rhombohedral K2LiOs2O6 (R-3) by AM05 -> magnetic moment 0.09 μ_B/atom
orthorhombic VOCl (Pmmn), -1.6% equibiaxial strain in (001) by LDA -> magnetic moment 0.67 μ_B/atom
MnZnSe2 (C2/m) by GGA-PBEsol -> magnetic moment 0.00 μ_B/atom
TaVSe5 (I4mm) by TPSS -> magnetic moment 0.14 μ_B/atom